{"formula": "Zn2GeTe4", "sg": "I-42m", "xc": "r2SCAN+rVV10", "density [g/cm³]": 5.60, "energy above competing phases [meV/atom]": 17, "cohesive energy [eV/atom]": 2.80}
{"formula": "Ga2GeO5", "sg": "P6/m", "xc": "r²SCAN", "volume [Å³/atom]": 13.8}
{"formula": "BaTiN2", "sg": "P3121", "xc": "r²SCAN", "volume [Å³/atom]": 17.9}
{"formula": "Th5Bi3(0001) surface", "sg": "P63/mcm", "xc": "r2SCAN+rVV10", "work function [eV]": 3.13}